First-principles data

crystal; case; functional; remark; result
hydroxylated monoclinic HfO2(-111) with 2.3×10¹⁴ cm⁻² terminal and 2.3×10¹⁴ cm⁻² bridging OH groups; "reaction O-Hf(NMe2)3* + O3 → O-Hf(NMe2)2(NMeCH2-OOOH)* (oxidant's insertion; following O-H* + Hf(NMe2)4 → O-Hf(NMe2)3* + HNMe2; the grafted Hf is bonded to two O of the surface), slab model with a 1.31 nm² lateral cell"; r²SCAN+rVV10; not checked against measurements; reaction energy (from the separated reactants to the product) -2.53 eV
the reaction NH* + O* → OH* + N* on Si-terminated CoSi2(111) precovered with 5.4 SiCl per nm²; 1.12 nm² cell; rev-vdW-DF2; "not checked against measurements; the products may have a lower form, or attract"; reaction energy (each species adsorbed separately) 0.61 eV
adsorbate reaction NH* + O* ⟶ OH* + N* on the (211) surface of iridium; -; optB88-vdW//rev-vdW-DF2; not checked against measurements; reaction energy (each species adsorbed separately) 0.15 eV
amorphous MoO3 with 4.1 × 10¹⁴ OH/cm² (model of Mo native oxide); "reaction [C6H6N]* + HfCl4 → Cl* + [C6H6N]HfCl3 at a full inhibitor layer of aniline (bound by aniline + OH* → C6H6N* + H2O; 2.7 per nm²), 1.46 nm² of surface per supercell"; optB88-vdW//r²SCAN+rVV10; "not checked against measurements; one patch of a glass that a learned potential made"; reaction energy (from the separated reactants to the separated products) 0.75 eV
the reaction Al(CH3)* → Al* + CH3* on Rh(111); -; RPBE//rev-vdW-DF2; this method puts whole depositions too far uphill; reaction energy (each species adsorbed separately) 1.11 eV
clean Ru(0001); "reaction Ti(NMe2)3* → Ti(NMe2)2* + NMe2* (further dissociation; following Ti(NMe2)4 → Ti(NMe2)3* + NMe2*; the grafted Ti is bonded to three Ru of the surface), slab model with a 1.01 nm² lateral cell"; rev-vdW-DF2//r²SCAN+rVV10; not checked against measurements; "reaction energy 0.55 eV; reaction energy (to the product, at the best site found) 0.21 eV"
dissociation of adsorbed SiIN(CH3)2 into adsorbed SiN(CH3)2 and adsorbed I on the Si-terminated (021) surface of C49-TiSi2 (indexed with a < c < b); -; rev-vdW-DF2; not checked against measurements; reaction energy (each species adsorbed separately) -0.61 eV
W(CO)2* → W(CO)* + CO* on Si-terminated tetragonal WSi2(112); -; RPBE//rev-vdW-DF2; this method puts whole depositions too far uphill; reaction energy (each species adsorbed separately) 1.43 eV
clean W(110); reaction SiMe(NMe2)3 → SiMe(NMe2)2* + NMe2* (SiMe(NMe2)3 = tris(dimethylamino)(methyl)silane), 1.13 nm² of surface per supercell; optB88-vdW//r²SCAN+rVV10; not checked against measurements; reaction energy (from the separated reactants to the adsorbed products, with the surface annealed) -3.35 eV
dissociation of surface-bound cyclo[CH2CH2CH2CHCH] into cyclo[CH2CH2CHCHCH]* and H* on Al3Ta(110) terminated by Al; -; r²SCAN+rVV10//rev-vdW-DF2; not checked against measurements; reaction energy (each species adsorbed separately) 0.17 eV
organosilicate glass (SiCOH) with CH2 as a quarter of its bridges (modelled as Si32C16O48H32); reaction Si-C + H2O → Si-OH + H-C of one molecule with one Si-C bond, at one 1.84 Å bond picked for a low transition state, with the attacked Si bonded to 2 O and 2 C, and the leaving C to 2 H and 2 Si at angles of 105°, 113° and 122° to the bond; r²SCAN on r²SCAN+rVV10 geometries; "the same calculation in r2SCAN+rVV10 missed its lab check on reaction energies; the glass is a bond-switching model"; reaction energy (from the free gas and the empty glass, negative if favourable) -0.48 eV
the reaction SiClN(CH3)2* → N(CH3)2* + SiCl* on Co/Si-terminated CoSi(100); -; optB88-vdW//rev-vdW-DF2; not checked against measurements; reaction energy (each species adsorbed separately) 0.14 eV
OH-terminated amorphous Ta2O5 (4.7 OH nm⁻²); "reaction O-H* + MoO2Cl2 → O-MoO2Cl* + HCl at a full inhibitor layer of bis(dimethylamino)dimethylsilane (bound by SiMe2(NMe2)2 + H* → SiC4H12N* + C2H7N; 3.1 per nm²), 1.27 nm² of surface per supercell"; rev-vdW-DF2//r²SCAN+rVV10; "not checked against measurements; one patch of a glass that a learned potential made; the separated products may be too high; the slab has a lower form"; reaction energy (from the separated reactants to the separated products) 0.61 eV
SiHCl(ads) → SiH(ads) + Cl(ads) on the Ni(111) surface; -; RPBE//rev-vdW-DF2; not checked against measurements; reaction energy (each species adsorbed separately) -0.30 eV
porous organosilicate glass (SiCOH) with two methyl groups to three Si (modelled as Si27C18O45H54); reaction Si-CH3 + HF → Si-F + CH4 of one molecule with one Si-CH3 bond, at one 1.84 Å bond picked as typical, with the attacked Si bonded to 3 O and 1 C, and the leaving C to 3 H and 1 Si at angles of 111°, 111° and 111° to the bond; r²SCAN+rVV10; "this method missed its lab check on reaction energies; the glass is a bond-switching model"; reaction energy (from the free gas and the empty glass, with the by-product removed to the gas, negative if favourable) -1.50 eV
reaction SiHF2(a) → SiF2(a) + H(a) on PtSi(011), Si termination, b < a < c axis convention; -; RPBE//rev-vdW-DF2; not checked against measurements; reaction energy (each species adsorbed separately) -0.22 eV